Computed values

iridium (Ir) [Fm-3m], cleavage along a (111) plane decorated with C interstitials, C coverage 3.91 atoms nm⁻² or 1 per 4 primitive 1×1 cells, no net cell charge, cleavage through a 2.22 Å interlayer gap by r2SCAN+rVV10 on r2SCAN geometries (remark: not checked against measurements) → change in work of separation per C solute atom vs. the undoped crystal, without surface relaxation -1.76 eV, peak cohesive stress in unrelaxed cleavage, approximated by the stress at r2SCAN's peak-stress opening 38.4 GPa, estimated change in peak cohesive stress (σ_max − σ_max,pure)/σ_max,pure at the r2SCAN peak-traction opening -14.9 %